Y2Fe3Al (P63/mmc) by PBEsol+DMFT → largest screened d-shell local moment in the paramagnetic phase 1.587 μ_B, largest instantaneous d-shell moment m_inst 2.289 μ_B, QP mass enhancement 3.804
Hf4GaC3 (P6_3/mmc), nitrogen replacing carbon (site 2 of 2), 1 out of 18 by MACE-MPA-0 (machine-learned potential) → energy of substitution -1.5 eV